compound, symmetry, system, functional, result
LiPtF6, "R-3, #148", biaxially strained by -0.75% in the (0001) plane, GGA-PBEsol, relative change in the (0001) interplanar spacing 0.447 %
Hg4S2SeTe, "R3m, #160", -, PET-OMAD-S (machine-learned potential), frequency of the lowest Γ-point optical mode (negative values denote imaginary frequencies) 18.30 cm-1
ordered Cd0.5Mg0.5Cl2, -, "isolated sheet, biaxial in-plane strain ε = +3.2%", PBE+D3(BJ), EA 3.92 eV
WMoS2Se2, "P3m1, #156", using the WCrS2Se2 cell parameters, rev-vdW-DF2, average nearest-neighbor distance ⟨d_NN⟩ 2.446 Å; average Mo-site bond length (6 nearest neighbors) 2.463 Å